Calculations on trigonal NaGaHfBr<sub>6</sub> (space group P-31c) with r2SCAN+rVV10 yield a computed minimum direct band gap of 2.58 eV and a bandgap calculated with spin–orbit coupling (SOC) of 2.24 eV.
Calculations on C17H20AlNS (space group P-1) with r2SCAN+rVV10 yield a computed minimum direct band gap of 2.85 eV.
Calculations on orthorhombic Rb<sub>2</sub>GeF<sub>4</sub> (space group Cmcm) with DFT-HSE06 yield a computed minimum direct band gap of 3.91 eV and a bandgap calculated with spin–orbit coupling (SOC) of 3.78 eV.
With DFT-HSE06, we obtain for rhombohedral MgIn<sub>2</sub>SnBr<sub>6</sub> (space group R3) a computed minimum direct band gap of 3.42 eV, a bandgap calculated with spin–orbit coupling (SOC) of 3.28 eV and a computed lowest direct bandgap including spin-orbit interaction of 3.36 eV.
With DFT-HSE06, we obtain for tetragonal Li<sub>2</sub>AcUF<sub>8</sub> (space group I-4) a computed minimum direct band gap of 2.91 eV.
Calculations on monoclinic Gd<sub>2</sub>W<sub>4</sub>O<sub>15</sub> (space group P2<sub>1</sub>/c) with DFT-HSE06 yield a computed minimum direct band gap of 5.51 eV and a bandgap calculated with spin–orbit coupling (SOC) of 5.40 eV.
With DFT-HSE06, we obtain for Sr2GaSnP (space group P21/m) a computed minimum direct band gap of 0.79 eV, a bandgap calculated with spin–orbit coupling (SOC) of 0.18 eV and a computed lowest direct bandgap including spin-orbit interaction of 0.79 eV.
Calculations on triclinic C<sub>22</sub>H<sub>28</sub>I<sub>2</sub>N<sub>4</sub>O<sub>2</sub>PtS<sub>2</sub> (space group P-1) with r2SCAN+rVV10 yield a computed minimum direct band gap of 2.43 eV and a bandgap calculated with spin–orbit coupling (SOC) of 2.18 eV.
With DFT-HSE06, we obtain for orthorhombic La<sub>2</sub>BiF<sub>11</sub> (space group Ibam) a computed minimum direct band gap of 3.41 eV, a bandgap calculated with spin–orbit coupling (SOC) of 3.44 eV and a computed lowest direct bandgap including spin-orbit interaction of 3.44 eV.
Calculations on tetragonal FeGeSbO<sub>6</sub> (space group P4<sub>2</sub>nm) with GW (G0W0@r2SCAN) yield a computed minimum direct band gap of 3.42 eV, a bandgap calculated with spin–orbit coupling (SOC) of 3.42 eV, a quasiparticle renormalization factor Z at the VBM of 0.74 and a quasi-particle pole strength at the conduction band bottom of 0.67.
Calculations on HgNpGe2O8 (space group C2/m) with DFT-HSE06 yield a computed minimum direct band gap of 2.99 eV.
With DFT-r2SCAN, we obtain for Na3AgHf2Se6 (space group C2/m) a computed minimum direct band gap of 1.54 eV and a bandgap calculated with spin–orbit coupling (SOC) of 1.52 eV.
With DFT-HSE06, we obtain for C16H24Mn2N2O10 (space group P-1) a computed minimum direct band gap of 4.51 eV.
With DFT-HSE06, we obtain for C11H9N3 (space group P-1) a computed minimum direct band gap of 3.53 eV and a bandgap calculated with spin–orbit coupling (SOC) of 3.48 eV.
With DFT-HSE06, we obtain for C32H40Cl4N2Pd (space group P-1) a computed minimum direct band gap of 3.56 eV and a bandgap calculated with spin–orbit coupling (SOC) of 3.49 eV.
With DFT-HSE06, we obtain for rhombohedral ordered Cs<sub>0.5</sub>K<sub>0.5</sub>PbCl<sub>3</sub> (space group R3) a computed minimum direct band gap of 3.60 eV, a bandgap calculated with spin–orbit coupling (SOC) of 2.39 eV and a computed lowest direct bandgap including spin-orbit interaction of 2.41 eV.